First-principles data

| crystal | system | functional | remark | Eb(O) at constant q = +1 (vs. free O atom, Eb > 0 means bound) [eV] | Eb(O) at constant q = 0 (vs. free O atom, Eb > 0 means bound) [eV] | Eb(O) at constant q = -1 (vs. free O atom, Eb > 0 means bound) [eV] | binding energy Eb with respect to a free O atom (EF at the Si VBM, Eb > 0 if bound) [eV] | dissociation energy to release a free O atom with the Fermi level at midgap of Si (positive if bound) [eV] | dissociation energy to release a free O atom with the Fermi level at the CBM of Si (positive if bound) [eV] |
|---|---|---|---|---|---|---|---|---|---|
| Si dangling bond (backed by two N and one O) with added O near the interface of Si4O5N2 on Si(001) | 4.1 Å from interface 1 on the amorphous Si4O5N2 side | r²SCAN | one site in one model; the site was built around H, so may be tight; a lower structure may be missing; the passivant also bonds to other atoms; its rebonding leaves an atom further out short of a bond; not checked against measurements | 7.03 | 6.63 | 6.96 | 6.63 | 6.63 | 6.65 |